Calculated properties

Mg3HfPt12 (P4/mmm) | r2SCAN | plasma energy 4.65 eV | rms electron group velocity at E_F 4.09 ×10⁵ m/s | ρ_0 × λ 10.3 ×10⁻¹⁶ Ω m² | lowest free-carrier plasma energy 3.83 eV | maximum plasma frequency 5.01 eV | resistivity scaling figure of merit ρλ for the best axis 8.78 ×10⁻¹⁶ Ω m²
C14H14Cl2Zr (C2/c) | HSE06 | calculated min. direct gap 3.32 eV | bandgap calculated with spin–orbit coupling (SOC) 3.28 eV
Sr3LaMnCrO8 (Amm2) | r²SCAN+U | effective valence band density of states (300 K) 1.7e+20 cm^-3 | splitting between the top valence band and the next same-spin band 0.27 eV | absolute VBM↑–VBM↓ separation 1.11 eV
SrCa2GeN (P4/mmm) | r2SCAN | bare intraband plasma frequency ħω_p 2.60 eV | smallest principal Drude plasma energy ħω_p 1.50 eV | lowest plasmon energy ħω_pl 10.51 eV | absorptance averaged over the solar spectrum in the opaque limit 67 % | daylight transmittance of a 10 nm film 73 % | width of the hyperbolic frequency range 0.00 eV
Li6NI3 (I4/m) | r2SCAN | effective mass of electrons 0.35 mₑ
Sr2TmBiO6 (R-3) | r2SCAN | effective mass of electrons 0.55 mₑ
AgCuCrF6 (C2/c) | r²SCAN+U | elastic shear modulus 16.6 GPa | Young's modulus of elasticity 44.9 GPa | Poisson ratio 0.35 | crystallographic density D_x 4.56 g/cc | inverse volume compressibility 44.5 GPa | universal anisotropy 1.1
MgTiW(PO4)3 (Cc) | r²SCAN+U | single-crystal elastic constant C44 44.1 GPa | single-crystal elastic constant C55 34.1 GPa | single-crystal elastic constant C66 51.5 GPa | single-crystal elastic constant C15 4.8 GPa | single-crystal elastic constant C25 11.0 GPa | single-crystal elastic constant C35 19.4 GPa